Computed values

| crystal | symmetry | case | method | remark | result |
|---|---|---|---|---|---|
| bare monoclinic ZrO2(001) substrate | - | ordered monolayer of the carboxylic acid C9H18O2 (R-COOH → RCOO* + H*, R = octyl, H* on a surface anion), 2.48 molecules per nm², 2 per cell | rev-vdW-DF2 | includes a rearrangement of the surface | number of gauche bonds in the tails 0 per cell; mean number of bonds to the surface 2 per molecule; mean bond length from the molecule's O to the surface's Zr 2.21 Å |
| amorphous In-Ga-O with In:Ga = 1:5 | - | O atom (bonded to 3 Ga; 2.66 Å from the defect) at an O vacancy holding one H (charge -1; as H on metal; the missing O was bonded to 1 In and 2 Ga; nearest metals Ga at 1.4 Å, Ga at 1.6 Å, In at 2.4 Å, Ga at 2.8 Å and Ga at 3.4 Å) | LAK on r2SCAN geometries | such values missed their lab check; a learned potential made the glass; metals trap two of the electrons, and in HSE06 such forms are almost never as stable as charge +1 | quadrupole coupling C_Q of ¹⁷O 5.18 MHz |
| Al(C2H5)2F(ads) → Al(C2H5)F(ads) + C2H5(ads) on NiAl(100) with Al termination | - | - | harmonic transition-state theory on optB88-vdW//rev-vdW-DF2 | the same calculation in rev-vdW-DF2 missed its lab check on barriers; no saddle, as the path falls straight to the products | log10 of the forward rate constant in s⁻¹ (200 °C) 13.0; log10 of the forward rate constant in s⁻¹ (300 °C) 13.1; log10 of the forward rate constant in s⁻¹ (400 °C) 13.1; log10 of the backward rate constant in s⁻¹ (300 °C, per site at unit coverages) 7.0; log10 of the reaction probability per collision from the gas (300 °C) 0.0 |
| α-cristobalite SiO2(101) with 4.9 F per nm² | - | ligand transfer F* + SiF2Cl2 → Cl* + SiF3Cl, which hands Cl to a top Si atom (originally bonded to 3 O and 1 F), 1.63 nm² cell | r2SCAN+rVV10 | this method missed its lab check on barriers | activation barrier (from the adsorbed state) 1.97 eV; transition-state energy (relative to the separated reactants) 1.61 eV; reverse barrier (from the adsorbed products) 1.83 eV; overall barrier (largest rise from any state to a later one, desorption included) 1.97 eV |
| ordered Hf0.5Zr0.5O2 | Pc | nearest-neighbor Y_Zr–N_O pair, polar orthorhombic phase, Hf and Zr in alternate (001) planes, charge +3, spin 1/2, on the O site with 1 Hf and 2 Zr at a mean 2.11 Å, about C1 symmetry, nucleus: Zr with 7 O at 2.07 to 2.36 Å, 3.2 Å from the atom with the most spin | r2SCAN on HSE06 geometries | the isotropic part lacks core polarization; in a test radical the isotropic part was over 25% off the all-electron value | axial ⁹¹Zr hyperfine coupling b (A∥ = a + 2b) -3.05 MHz |
| clean (110) surface of tungsten | - | N atom (in H3N2; bonded to 2 H and N, and to W of the surface) of the adsorbed product of the step N2H4 → NHNH2* + H* (N2H4 dissociates at a bond to H), coverage 0.88 per nm² | r2SCAN ΔSCF on r2SCAN+rVV10 geometries | its lab check passed, but had no case like this; the product may have lower forms | core-level N 1s binding energy (from the Fermi level, calibrated to one measured line) 400.62 eV |
| gas-phase dissociative ionization e⁻ + ScH(iPr)2 → ScH(iPr)⁺ + iPr + 2 e⁻ | - | - | r2SCAN-D4//ωB97X-D3(BJ) | not checked against measurements | thermochemical threshold energy at 0 K 8.14 eV |
| CoSi2 | Fm-3m | free-standing 1.94 nm diameter [110] nanowire, 89 atoms per repeat, as Co30Si59 | r2SCAN meta-GGA | its moments are unsure; another spin state competes | density of states at the Fermi level 0.463 states/(eV atom) |
| hexagonal La2O3 | P-3m1 | Ti on La's site, net spin 1 μB at charge 0 and 0 μB at charge -1, in a metastable form at charge -1 | DD-r2SCAN | a lower electronic state was found; from an extrapolated curve; such barriers missed their lab check, and real ones can be far lower | classical capture barrier from the configuration-coordinate curves (electron capture at charge 0) 0.06 eV; Marcus capture barrier (electron capture at charge 0) 0.08 eV |
| MFM capacitor of P4mm-phase PbZr0.5Ti0.5O3 (001) with its O-terminated RuO2(101) top and bottom electrodes shorted | - | 11 cation planes thick, ending in (Zr,Ti)O2, ordered alloy, rutile RuO2 strained to fit the film, abrupt single-domain model | HSE06 band edges on the r2SCAN+rVV10 line-up | this method missed its lab check; the electrode is strained by up to 5.5%; an electrode reconstructed; sensitive to spin | electron barrier (interface that the polarization points away from) 2.62 eV; electron barrier (interface that the polarization points toward) 1.44 eV; hole barrier (interface that the polarization points away from) 0.95 eV; hole barrier (interface that the polarization points toward) 2.13 eV |
| a-InGaZnO4 obtained at a quenching rate of 3 K ps⁻¹ | - | O atom (bonded to 1 In and 2 Ga; 3.63 Å from the defect) at an O vacancy holding one H (charge -1; as H on metal; the missing O was bonded to 1 In, 1 Ga and 1 Zn; nearest metals Ga at 1.6 Å, In at 1.9 Å, Zn at 1.9 Å, Ga at 3.2 Å and In at 3.5 Å) | r2SCAN meta-GGA | not checked against measurements; a learned potential made the glass; metals trap two of the electrons, and in HSE06 such forms are almost never as stable as charge +1; includes a lasting rearrangement of the glass; without the cell's charged background, about 0.2 eV higher per unit of positive charge; with the core hole its sign may differ | initial-state O 1s binding-energy shift (relative to its element's mean in the defect-free film) 0.37 eV; initial-state O 1s binding-energy shift (relative to the same atom without the defect) -0.13 eV |
| Mo interstitial in a-SiBCN with 8% H | - | charge +1, mean over cells | r2SCAN meta-GGA | the glass is a bond-switching model; an electronic state is unsure | strain energy of the glass (at the transition state of migration) 1.93 eV |
| Pt/RuAl(110) (single adatom, bare surface) | - | unreacted with the surface | RPBE | the same calculation in r2SCAN+rVV10 missed its lab check | binding energy against the free atom (positive if bound) 4.86 eV |
| RhCl(PF3)2* dissociation into RhCl(PF3)* and PF3* on B-precovered Rh(111) (23.5 B/nm²) | - | 1.57 nm² cell | harmonic transition-state theory on RPBE//rev-vdW-DF2 | the layer has a lower arrangement that the search missed; the barrier may be far too high, as the path may not begin at the reactant's lowest pose; the surface itself rearranges; the search may have missed a lower arrangement of the layer; may be too fast, as any rise to the separated fragments isn't counted | log10 of the reaction probability per collision from the gas (300 °C) 0.0 |
| the second transition state in the aqueous cleavage of the Zr-N bond of ZrF3-NH2 (a cluster model of the oxidised surface of a nitride of Zr) by F⁻ | - | 3 further explicit waters, etchant at 1 mol/L, a path on which the metal first binds the new group; at this point: Zr-N breaks | B3LYP-D4/C-PCM | - | Zr-N distance (bond to the leaving group) 2.952 Å; magnitude of the imaginary frequency 187 cm-1 |
| an extra Au atom in fluorosilicate glass (SiOF) with 7% F | - | charge +2, Fermi level at mid-gap, mean over cells' lowest sites | DD-PBE0 on r2SCAN geometries | not checked against measurements; the glass is a bond-switching model | solution energy (against a free Au atom) 3.35 eV |
| amorphous oxide with a metal composition of In:Ga:Zn = 1:3:6 | - | Zn atom (bonded to 4 O; 3.75 Å from the defect) at an O vacancy with one H 4.2 Å away (charge -1; as H on metal; the missing O was bonded to 1 Ga and 3 Zn; the metals nearest to the vacant site are Zn at 1.4 Å, Zn at 1.4 Å, Zn at 1.6 Å, Zn at 3.4 Å and Zn at 3.4 Å) | HSE06 on r2SCAN geometries | such values missed their lab check; a learned potential made the glass; metals trap two of the electrons, and in HSE06 such forms are almost never as stable as charge +1 | quadrupole coupling C_Q of ⁶⁷Zn 21.7 MHz |
| amorphous oxide with a metal composition of In:Ga:Zn = 2:3:1 | - | In atom (bonded to 6 O; 3.33 Å from the defect) at interstitial H (charge -1; as H on metal; nearest metals Ga at 1.6 Å, In at 1.9 Å, Ga at 2.9 Å, In at 3.3 Å and Ga at 3.4 Å) | r2SCAN meta-GGA | such values missed their lab check, which had only other elements; a learned potential made the glass; usually not the lowest form at this charge; includes a lasting rearrangement of the glass | quadrupole coupling C_Q of ¹¹⁵In 87 MHz; field-gradient asymmetry η 0.86 |
| O vacancy in amorphous In-Ga-Sn-Zn oxide (In:Ga:Sn:Zn = 2:1:1:2) | - | Fermi level at the conduction band minimum, against ½O2 | HSE06 (relaxed in HSE06) | a learned potential made the glass; not checked against measurements; some of its traps are shallow in r2SCAN, and may ionise in a larger cell | standard deviation over sites of the formation energy (charge 0) 0.44 eV |
| rhombohedral AlLaO3 | R-3c | F_O, with the pure elements as reservoirs | r2SCAN with HSE06 band edges | not checked against measurements | formation energy with Fermi level in mid gap -0.86 eV; most stable charge with Fermi level in mid gap 1 e |
| m-HfO2 | - | nearest-neighbor Va_O–W_Hf pair, on the O site with 4 Hf neighbours at a mean 2.20 Å, net spin 2 μB at charge +2 and 1 μB at charge +1, in a metastable form at charge +2 | DD-r2SCAN | such barriers missed their lab check, and real ones can be far lower | classical capture barrier from the configuration-coordinate curves (electron capture at charge +2) 0.92 eV; Marcus capture barrier (electron capture at charge +2) 0.79 eV |
| SWSe/SeWS bilayer of Janus WSSe in the AbA BcB configuration | - | under a vertical pressure of 1 GPa, sites lettered from the bottom, anions in capitals | HSE06 on r2SCAN+rVV10 geometries | not checked against measurements | valence band maximum relative to the vacuum above (at Γ) -6.022 eV; share of the valence band maximum on layer 1 from the bottom 45 %; share of the valence band maximum on layer 2 from the bottom 55 %; conduction band minimum relative to the vacuum above (at K) -4.059 eV; share of the conduction band minimum on layer 1 from the bottom 100 %; share of the conduction band minimum on layer 2 from the bottom 0.00 % |
| Ruddlesden-Popper Sr4Hf3O10 | - | (001) film at 0% biaxial strain, space group P21/c, the ideal Ruddlesden-Popper cell's axes a ≤ b | DFT-LDA | not checked against measurements; the Ruddlesden-Popper cell can't hold tilts that may lower it | lattice constant a 4.044 Å; lattice constant b 4.044 Å; lattice constant c 28.646 Å; volume per formula unit 234.20 Å³; mean bond angle at the anions that join octahedra 156.9 degrees; largest deviation of a cell angle from 90° 0.3 degrees |
| the aqueous cleavage of the Si-Si bond of SiH3-SiH3 (a cluster model of silicon) by NH2O⁻ | - | 3 further explicit waters, etchant at 1 mol/L, associative path | ωB97M-V/C-PCM//B3LYP-D4 | this method missed its lab check | Gibbs energy barrier at 25 °C (largest rise from the reactants or any minimum reached first) 32.8 kJ/mol; log10 of the Eyring rate per bond in s⁻¹ (25 °C, 1 mol/L of etchant) 7.0 |